{"formula": "monoclinic Ga2TeSeS", "sg": "Cc, monoclinic", "xc": "r²SCAN+rVV10", "field gradient Vzz (Te) [×10²¹ V/m²]": -23.0, "field gradient's asymmetry (Te)": 0.44, "field gradient Vzz (Se) [×10²¹ V/m²]": -19.9, "field gradient's asymmetry (Se)": 0.15, "field gradient Vzz (S) [×10²¹ V/m²]": -14.0, "field gradient's asymmetry (S)": 0.61}
{"formula": "rhombohedral Li3Y3NpTe8", "sg": "R-3m, rhombohedral", "xc": "r²SCAN+rVV10", "net moment [μB per atom]": 0.00}
{"formula": "triclinic V2Pd13", "sg": "P-1, triclinic", "xc": "DFT-r2SCAN", "states at the Fermi level [per eV per atom]": 0.88}
{"formula": "monoclinic C14H14MnN2O5S2", "sg": "C2/c, monoclinic", "xc": "r²SCAN+rVV10", "bulk modulus [GPa]": 18}
{"formula": "orthorhombic Sr2AgHfS5", "sg": "Cmc21, orthorhombic", "xc": "DFT-r2SCAN", "mean Bader charge (Ag) [e]": 0.44, "mean Bader charge (Sr) [e]": 1.55, "mean Bader charge (Hf) [e]": 2.27, "mean Bader charge (S) [e]": -1.16}
{"formula": "orthorhombic hafnium titanate", "sg": "Cmmm, orthorhombic", "xc": "DFT-r2SCAN", "mean electron mass [electron masses]": 1.20}
{"formula": "monoclinic V2MoO8", "sg": "C2/m, monoclinic", "xc": "DFT-r2SCAN", "mean Bader basin volume (V) [Å³]": 6.5, "mean Bader basin volume (Mo) [Å³]": 8.4, "mean Bader basin volume (O) [Å³]": 14.0}
{"formula": "tetragonal HfAgZn", "sg": "P4/nmm, tetragonal", "xc": "DFT-r2SCAN", "states at the Fermi level [per eV per atom]": 0.44}
{"formula": "trigonal Ti3ZnCN", "sg": "P-3m1, trigonal", "xc": "DFT-r2SCAN", "shear modulus [GPa]": 115, "Young's modulus [GPa]": 279, "Poisson ratio": 0.22, "density [g/cm³]": 5.33, "hydrostatic bulk modulus [GPa]": 163, "universal anisotropy index": 0.16}
{"formula": "monoclinic La2OI3", "sg": "C2/m, monoclinic", "xc": "r²SCAN+rVV10", "volume [Å³ per atom]": 33.7}
{"formula": "rhombohedral Cs2MnCr3F12", "sg": "R-3m, rhombohedral", "xc": "r²SCAN+U", "computed whole band gap of the insulating spin [eV]": 4.67}
{"formula": "monoclinic Tl3Sm2TmSe6", "sg": "C2/m, monoclinic", "xc": "r²SCAN+rVV10", "volume [Å³ per atom]": 28.9}
{"formula": "NiPS", "sg": "P213", "xc": "DFT-r2SCAN", "elastic constant (C11) [GPa]": 223, "elastic constant (C12) [GPa]": 68.7, "elastic constant (C44) [GPa]": 65.1}
{"formula": "Pu3F8", "sg": "Pm-3m", "xc": "r²SCAN+U", "interband ε2 (0.5 eV)": 0.00, "interband ε2 (0.75 eV)": 0.01, "interband ε2 (1 eV)": 0.10, "interband ε2 (1.25 eV)": 0.18, "interband ε2 (1.5 eV)": 0.41, "interband ε2 (2 eV)": 0.32}
{"formula": "Ba2Ru7O18", "sg": "P-1", "xc": "DFT-r2SCAN", "elastic constant (C45) [GPa]": 5.1, "elastic constant (C46) [GPa]": -4.5, "elastic constant (C56) [GPa]": 6.4}
{"formula": "Ba4Cu3O6Se", "sg": "Im-3m", "xc": "DFT-r2SCAN", "interband ε2 (3 eV)": 1.0, "interband ε2 (5 eV)": 5.2}